- WO₃ (P2₁/c), Se substitutional on O (SeO), 4e position, CN = 2 (W), average neighbour distance 1.97 Å: r2SCAN Bader charge of the Se atom in charge state +6 2.14 e, Bader charge of the Se atom in charge state +4 1.17 e, Bader charge of the Se atom in charge state +2 0.24 e, Bader charge of the Se atom in charge state 0 -0.46 e
- AlTi₂C (P6₃/mmc), Zr substitutional on Al (ZrAl): r2SCAN partial charge on zirconium from Bader analysis 0.17 e, local magnetic moment on Zr 0.29 μB, defect relaxation volume 4.3 Å3, minimum Zr-Ti distance 2.91 angstrom, minimum Zr-Al distance 3.08 angstrom
- C6H8 (1,3-cyclohexadiene) adlayer on Ir(100), 1.19 nm² cell, chd: 1,3-cyclohexadiene: rev-vdW-DF2 (remark: not checked against measurements; at best metastable in rev-vdW-DF2; a forced packing, past saturation) mean adsorption energy (per adsorbate, negative for favorable adsorption) at a surface density of 4.2 nm⁻² -1.31 eV, mean adsorption energy (per adsorbate, negative for favorable adsorption) at a surface density of 5.0 nm⁻² -0.54 eV
- amorphous indium-gallium oxide (1:2 In:Ga), In atom (bonded to 6 O; to 5 O without the defect; 2.83 Å from the defect) at an O vacancy holding one H (charge -1; as H on metal; the missing O was bonded to 2 In and 1 Ga; nearest metals In at 1.9 Å, In at 1.9 Å, Ga at 1.9 Å, In at 3.3 Å and Ga at 3.5 Å): r2SCAN (remark: not checked against measurements; a learned potential made the glass; metals trap two of the electrons, and in HSE06 such forms are almost never as stable as charge +1; without the cell's charged background, about 0.2 eV higher per unit of positive charge; with the core hole its sign may differ) initial-state In 1s binding energy relative to the average for indium in the defect-free film 0.04 eV, initial-state chemical shift of the In 1s XPS binding energy from the same atom's defect-free value -0.11 eV
- the reaction CC(O)CHCO* → OCCHCO* + C* on Rh(100): optB88-vdW//rev-vdW-DF2 (remark: the same calculation in rev-vdW-DF2 missed its lab check) activation energy (E_a) relative to the adsorbed reactant state 0.84 eV
- Al₃Nb (I4/mmm), palladium impurity atoms dissolved, rich limits from the elemental reference phases or the onset of spontaneous vacancy formation, neglecting secondary compound phases: RPBE on r2SCAN geometries (remark: the same calculation in r2SCAN missed its lab check) equilibrium activation energy for diffusion by the Al vacancy mechanism, relative to its most stable site (Nb-rich limit) 3.53 eV, equilibrium E_a for Al-vacancy-assisted diffusion from the ground-state site, Al-rich 5.02 eV
- Si–Si bond rupture in aqueous medium with OH⁻ as the etching species (silicon represented by the cluster SiH(SiH₃)₂–SiH₃), no extra explicit H2O, [etchant] = 1 M, associative mechanism: r2SCAN-D4/SMD//B3LYP-D4 (remark: this method missed its lab check; the change with temperature is unreliable; with so few waters the barrier may be far off) log10 of the pseudo-first-order Eyring rate constant per bond in s⁻¹ at 80 °C and 1 mol/L etchant 7.9
- wz-AlN:Mg,Mo with 37.5% Mg and 12.5% Mo as percentages of all cation sites, stress-free, one Al₂₄Mg₁₈Mo₆N₄₈ SQS, homogeneous ferroelectric reversal along the path through the layered-hexagonal nonpolar reference: r2SCAN (remark: not checked against measurements; an electronic state is unsure; a structure has almost no gap, so the k-mesh may be too coarse; a structure wasn't relaxed in its final electronic state; sensitive to the k-mesh or electronic state) polarization switching barrier 42.8 meV per formula unit, energy of the switched state relative to the initial state, with the dopant sites unchanged 22.8 meV per formula unit